Calculated properties

amorphous Ga-Zn oxide (Ga:Zn = 2:1), O atom (bonded to 3 Ga; 3.88 Å from the defect) at interstitial H (charge +1; as a hydroxyl; nearest metals Ga at 2.5 Å, Zn at 2.6 Å, Ga at 3.2 Å, Zn at 3.3 Å and Ga at 3.3 Å) | HSE06 on r2SCAN geometries (remark: such values missed their lab check; a learned potential made the glass; includes a lasting rearrangement of the glass) | ¹⁷O quadrupole coupling constant (C_Q) 6.03 MHz
splitting of chemisorbed CH3CHNCH3 into adsorbed CH3CNCH3 and a hydrogen adatom on Al-terminated Ni2Al3(10-11) | harmonic transition-state theory on rev-vdW-DF2 (remark: this method missed its lab check on barriers) | 200 °C forward rate constant, log10(k/s⁻¹) 8.6 | 300 °C forward rate constant, log10(k/s⁻¹) 9.5 | 400 °C forward rate constant, log10(k/s⁻¹) 10.1 | log10 of the reverse reaction rate per site in s⁻¹ at unit coverages and 300 °C 8.7 | log10 of the reactive uptake coefficient per gas-surface collision at T = 300 °C 0.0
unsupported (-111) nanosheet comprising 6 cationic layers of m-ZrO2 (P21/c), with 2 H2O taken up on each face, doped with 1 Ge for Zr per 44 Å² cell, dopants in the second cation layer | r2SCAN on r2SCAN+rVV10 geometries (remark: not checked against measurements) | solution energy (rutile GeO2 consumed, monoclinic ZrO2 formed) 0.977 eV per Ge
amorphous 1:4:1 indium-gallium-zinc oxide, Ga atom (bonded to 4 O; 3.12 Å from the defect) at interstitial H (charge +1; as a hydroxyl; nearest metals Ga at 2.4 Å, Zn at 2.5 Å, Ga at 3.1 Å, Ga at 3.2 Å and Ga at 3.3 Å) | HSE06 on r2SCAN geometries (remark: such values missed their lab check; a learned potential made the glass; includes a lasting rearrangement of the glass) | ⁷¹Ga quadrupole coupling constant (C_Q) -19.0 MHz
single Au adatom at an A step (with a square microfacet) of Pd(111) | r2SCAN+rVV10 (remark: the slab's magnetism may be an artefact) | energy change on moving from the terrace to the foot of the step -0.772 eV
the reaction SiH2I2* → SiHI2* + H* on Si-terminated NiSi2(111) precovered with 8.7 Cl per nm², 1.15 nm² cell | harmonic transition-state theory on optB88-vdW//rev-vdW-DF2 (remark: the same calculation in rev-vdW-DF2 missed its lab check on clean surfaces' barriers; the surface itself rearranges; the layer rearranges into a higher form than its reference, and a lower one may exist) | 200 °C forward rate constant, log10(k/s⁻¹) -9.9 | 300 °C forward rate constant, log10(k/s⁻¹) -5.9 | 400 °C forward rate constant, log10(k/s⁻¹) -3.1 | log10 of the reactive sticking coefficient at 300 °C, neglecting site blocking by the layer -18.6
gaseous Ru(CO)4(N2), name: tetracarbonyl(dinitrogen)ruthenium | binary-encounter-Bethe (BEB) theory on G0W0 levels//ωB97X-D3(BJ) (remark: not checked against measurements) | total electron ionization (EI) cross-section maximum 20.6 Å² | electron energy at which the ionization cross section peaks 89 eV
indium zinc oxide (amorphous, 1 In per 1 Zn), In atom (neighbours O at 2.07, 2.10, 2.11, 2.13 and 2.24 Å; nearest metal In at 3.07 Å), non-defective cell, melt-quench realization 6 | r2SCAN ΔSCF (remark: not checked against measurements; a learned potential made the glass) | In 3d chemical shift in binding energy, referenced to the average of all In sites in the defect-free film -0.23 eV
indium gallium oxide (amorphous, 1 In per 2 Ga), Ga atom (with a share of the trapped electrons; neighbours O at 1.85, 1.92 and 1.92 Å; nearest metal In at 2.57 Å; 5.11 Å from the defect) at an O vacancy holding one H (charge -1; as H on metal; the missing O was bonded to 1 In and 3 Ga; nearest metals Ga at 1.4 Å, Ga at 2.0 Å, Ga at 2.3 Å, In at 3.1 Å and Ga at 3.3 Å) | HSE06 on r2SCAN geometries (remark: such values missed their lab check; a learned potential made the glass; metals trap two of the electrons, and in HSE06 such forms are almost never as stable as charge +1) | ⁷¹Ga quadrupole coupling constant (C_Q) -24.2 MHz | quadrupolar asymmetry parameter η_Q 0.11
tantalum nitride TaN (P-62m), substitutional nickel impurity at the nitrogen site | PBEsol on r2SCAN geometries (remark: not checked against measurements; may not be converged with the cell's size) | heat of solution of nickel (references: bulk Ni, N2) 6.33 eV
unsupported (001) nanosheet comprising 6 cationic layers of m-Hf0.5Zr0.5O2 (P21/c), Hf/Zr alternating planes, 2×1 cell, bare surfaces, 2 Lu_Hf and 1 V_O per 53 Å² cell, dopants in the central layers | r2SCAN+rVV10 (remark: not checked against measurements) | E_sol, Lu from bixbyite Lu2O3, monoclinic HfO2 given off 0.542 eV per Lu
reaction Al(CH3)* → Al* + CH3* on Al-terminated γ-TiAl(110) precovered with 11.0 C per nm², supercell area of 1.37 nm² | harmonic transition-state theory on rev-vdW-DF2 (remark: this method missed its lab check on clean surfaces' barriers; the surface itself rearranges; the layer rearranges into a lower form than its reference; the layer has a lower arrangement that the search missed; the saddle has no imaginary mode on a rigid slab; counts from the reactant's rearranged layer; may include a further rebuilding of the surface; may be too fast, as any rise to the separated fragments isn't counted) | 200 °C forward rate constant, log10(k/s⁻¹) 0.6 | 300 °C forward rate constant, log10(k/s⁻¹) 2.6 | 400 °C forward rate constant, log10(k/s⁻¹) 4.0
vacancy on an O site with F incorporated, near the interface of Al2O3 on GaAs(001) with As termination, 1.8 Å inside the amorphous Al2O3 layer from interface 1, the top As-terminated (001) GaAs face | DFT (r2SCAN) (remark: one site in one model; not checked against measurements) | E_B for F relative to F_i 5.4 Å into a-Al2O3 (E_F at GaAs VBM, E_B > 0 bound) 1.35 eV
HfO2/SiO2/strained-Si0.5Ge0.5(001) stack (Si in-plane lattice parameter), Si atom (bonded to 1 P at 2.29 Å and 3 Si at 2.35 to 2.40 Å; bonded to the added P; 1.8 Å into the Si0.5Ge0.5 from the Si0.5Ge0.5/SiO2 interface at the channel's upper face) at a Si dangling bond (backed by one Ge, one O and one Si) with P in place of the Si (charge 0; 0.5 Å into the Si0.5Ge0.5 from the Si0.5Ge0.5/SiO2 interface at the channel's upper face) in a stack | r2SCAN ΔSCF on HSE06 geometries (remark: atoms' shifts narrowly missed their lab check; one small model of the interface; the alloy is an ordered stand-in; the frozen core made Si's shifts 12% too large in test molecules) | defect-induced shift in the Si 2p binding energy of the same atom 0.25 eV
CCCHCHCC adsorbate on Rh(100) | rev-vdW-DF2 (remark: this method missed its lab check) | ΔE_form (ref. CH4(g) and H2(g)) 5.96 eV
decomposition of AlI3* to AlI2* + I* over Al/Rh-terminated RhAl(110) in the presence of preadsorbed atomic chlorine (5.9 atoms/nm²), supercell area of 1.01 nm² | rev-vdW-DF2 (remark: this method missed its lab check on clean surfaces' barriers; an adsorbate has partly split; a ligand has nearly left the adsorbed molecule; the saddle has no imaginary mode on a rigid slab) | intrinsic activation energy of the surface step, from the adsorbed reactant 0.36 eV
gaseous Mo(MeCp)(CO)2, name: dicarbonyl(methylcyclopentadienyl)molybdenum | binary-encounter-Bethe (BEB) theory on G0W0 levels//ωB97X-D3(BJ) (remark: not checked against measurements) | electron-impact ionisation rate coefficient for Maxwellian electrons at kT = 2 eV 1.9e-15 m³/s | electron-impact ionisation rate coefficient for Maxwellian electrons at kT = 3 eV 9.9e-15 m³/s | electron-impact ionisation rate coefficient for Maxwellian electrons at kT = 5 eV 4.8e-14 m³/s | electron-impact ionisation rate coefficient for Maxwellian electrons at kT = 10 eV 2.1e-13 m³/s
zircon-type HfSiO4, interstitial carbon diffusion, path: the lowest for long-range travel along one line, charge +4 | hybrid DFT (HSE06) (remark: a rival form or path lies close; not checked against measurements) | pressure derivative of the migration barrier, dE_m/dP 0.9 Å3 | slope of migration energy vs. tensile biaxial strain in the (001) plane -13 meV/% | smallest signed change in migration barrier per unit tensile strain over all orientations, uniaxial stress along [100] -107 meV/% | largest (most positive) strain coefficient of the migration energy among orientations, under uniaxial tension along [100] 94 meV/%
vacant O site near the interface of SiO2 on the (001) surface of Si0.75Ge0.25 strained to Si, 5.7 Å into the amorphous SiO2 from interface 1, total charge 0, reaction: Si-Si + a free H atom → Si• + H-Si, or a bridge of H | LC-ωPBE (remark: one path at one site in one model; may include a change elsewhere in the stack; not checked against measurements) | E_a,fwd 0.05 eV | barrier height for the reverse reaction 2.26 eV | reaction energy (negative = exothermic) -2.21 eV
pristine GaN(10-10), recoil ejection of Ga from the surface, kick 25° from the outward normal at a random open azimuth to the Ga atom with 3 Ga-N bonds to the surface, 0.26 Å below the highest atom, 0.99 nm² cell at 0 K | r2SCAN molecular dynamics (remark: not checked against measurements) | residual outward E_k of escaped Ga (est., E_recoil = 10.73 eV) 0.27 eV | residual outward E_k of escaped Ga (est., E_recoil = 11.46 eV) 0.82 eV | residual outward E_k of escaped Ga (est., E_recoil = 14.13 eV) 3.04 eV
anatase TiO2(101) without adsorbates, top Ti atom (originally bonded to 5 O) carrying 3 acnac (the surface has 3 H on its O atoms; acnac = 4-iminopent-2-en-2-olate), 1.55 nm² supercell | r2SCAN+rVV10 (remark: a state may be metastable; crowded by its periodic images) | Bader charge of the Ti atom 2.31 e | net Bader charge of all ligands -1.55 e | outward atomic displacement of Ti 2.89 Å | shortest bond length between the Ti atom and the surface 1.83 Å | number of remaining Ti–surface bonds 1
4H-SiC, substitutional selenium impurity at the carbon site, 4H polytype, charge +1, spin 1/2, on the hexagonal site of C, about Cs symmetry, nucleus: Se with 4 Si at 2.24 to 2.35 Å, part of the defect, 2.35 Å from the atom with the most spin | hybrid DFT (HSE06) (remark: the isotropic part lacks core polarization; in a test radical the isotropic part was over 25% off the all-electron value) | smallest-magnitude principal value of the ⁷⁷Se hyperfine tensor 277 MHz | ⁷⁷Se A-tensor principal component (middle by magnitude) 280 MHz | principal ⁷⁷Se hyperfine coupling constant (largest in magnitude) 299 MHz
lone Re ad-atom directly on AlN(10-10), with no layer in between, no reaction with the surface | DFT (PBEsol) (remark: the same calculation in r2SCAN+rVV10 missed its lab check) | binding energy relative to the free atom (positive = bound) 3.41 eV
ZnF2(110) with one added ZnF2 unit, ligand transfer F* + AlCl(CH3)2 → CH3* + AlFCl(CH3), which hands CH3 to the added Zn atom (originally bonded to 5 F), 1.65 nm² cell | rev-vdW-DF2//r2SCAN+rVV10 (remark: not checked against measurements; a surface atom is also pulled from its site) | ΔE_r from the lowest-energy bound state found to the separated products 2.26 eV
Al2SbAs (P-4m2), interstitial oxygen, ordered alloy | DD-RSH-CAM (remark: a lower state may be missing; spin-orbit coupling matters here, and is left out; this method missed its lab check) | (-1/-2) level relative to the valence band maximum 0.92 eV | (-1/-2) level's depth below the conduction band minimum 0.50 eV
amorphous GaF3, reaction Ga* + 3 F* + H(Me2amd)(g) → Ga vacancy + GaF2(Me2amd)(g) + HF(g) (Me2amd = N,N'-dimethylacetamidinate) at a top Ga atom (originally bonded to 5 F), 1.39 nm² cell | ωB97M-V//r2SCAN+rVV10 (remark: r2SCAN+rVV10 missed its lab check on which materials etch; one site of one small amorphous model) | net reaction energy per atom removed 2.26 eV
Al4Sb3As (P-43m), substitutional chlorine impurity at the arsenic site, ordered alloy, at the chemical-potential limit that minimizes the defect formation energy, μ_Cl = -2.47 eV and μ_As = -1.22 eV referenced to the elements | r2SCAN+rVV10 with HSE06 band edges (remark: not checked against measurements) | formation energy at the VBM for charge state +2 0.84 eV | formation energy at the VBM for charge state +1 1.82 eV | formation energy at the VBM for charge state 0 2.51 eV | formation energy at the VBM for charge state -2 5.98 eV | formation energy with the Fermi level at midgap 2.26 eV
third transition state in the aqueous cleavage of the Sn-O bond of Sn(OH)3-OSi(OH)3 (a cluster model of a silicate of Sn) by HF2⁻, 3 further explicit waters, etchant at 1 mol/L, a path on which the metal first binds the new group; at this point: Sn-O breaks | B3LYP-D4/C-PCM | Sn–O distance to the leaving group 3.029 Å | absolute value of the imaginary frequency 58 cm-1
monoclinic ZrO2 (P21/c), F on O's site next to N on O's site, charge -1, spin 1/2, on the O site with 4 Zr at a mean 2.21 Å and the O site with 3 Zr at a mean 2.09 Å, about C1 symmetry, nucleus: Zr with 6 O at 2.10 to 2.30 Å and 1 F at 2.18 Å, with the most spin | PBEsol on HSE06 geometries (remark: not checked against measurements) | C_Q(⁹¹Zr) -18.5 MHz
hydroxylated rutile SnO2(110) with 4.7 terminal and 4.7 bridging OH groups per nm², reaction O-InMe(dmp)* + H2O → O-In(OH)(dmp)* + CH4 (co-reactant's ligand exchange; following O-H* + InMe2(dmp) → O-InMe(dmp)* + CH4; the grafted In is bonded to two OH of the surface; dmp = 3-dimethylaminopropyl), 1.29 nm² supercell | HSE06-D3(BJ)//r2SCAN+rVV10 (remark: r2SCAN+rVV10 missed its lab check on barriers; a higher saddle may lie on the way; a lower path may exist; sensitive to the slab's thickness) | surface reaction barrier from the adsorbed reactant, E_act 1.68 eV | E_TS relative to separated reactants 0.98 eV | reverse activation barrier measured from the adsorbed final state 2.05 eV
amorphous 2:1:3 indium-gallium-zinc oxide, In atom (bonded to 6 O; 2.79 Å from the defect) at two interstitial H from a split H2 (charge 0; as one H on metal and a hydroxyl; the metals nearest to either H are Zn at 1.7 Å, Zn at 1.8 Å, Zn at 2.2 Å, In at 2.6 Å and In at 2.8 Å) | HSE06 on r2SCAN geometries (remark: such values missed their lab check, which had only other elements; a learned potential made the glass) | C_Q (e²qQ/h) of ¹¹⁵In -382 MHz
F⁻-induced Si–O bond scission in the SiO2 model cluster Si(OSiH3)F2-OSiH3 in water, microsolvated by 2 additional waters, etchant at 1 mol L⁻¹, second alternative to the lowest-energy path found, associative mechanism | ωB97M-V/C-PCM//B3LYP-D4 (remark: this method missed its lab check; rough, as a constrained structure stands in for a saddle) | largest free energy barrier at 25 °C measured from the reactants or any preceding minimum 65.1 kJ mol⁻¹